Simulation summary

When an isolated pair of neutral N and Y atoms (lowest electronic state found, positive if the Y end is positive) is calculated with scalar-relativistic r2SCAN, the dipole moment at a separation of 1 Å is 2.12 D, the dipole moment at a separation of 1.1 Å is 2.62 D, the dipole moment at a separation of 1.2 Å is 3.18 D, the dipole moment at a separation of 1.3 Å is 3.99 D, the dipole moment at a separation of 1.4 Å is 4.93 D and the dipole moment at a separation of 1.5 Å is 5.79 D. When gaseous SnMe3(SiH3) is calculated with PBE0-D3(BJ), the electric dipole moment is 0.91 D, the highest occupied molecular orbital (HOMO) energy is -7.30 eV, the computed HOMO–LUMO gap is 6.92 eV, the zero-point energy (ZPE) is 347.1 kJ mol⁻¹, the S⦵(298 K) is 431 J/(mol K) and the harmonic frequency of the mode with the highest IR intensity is 782 1/cm.